Calculated properties

compound & space group & theory & atomic volume [Å3/atom] \\
\hline
NaCaAs & P$\bar{6}$2m & DFT (r2SCAN) & 24.2 \\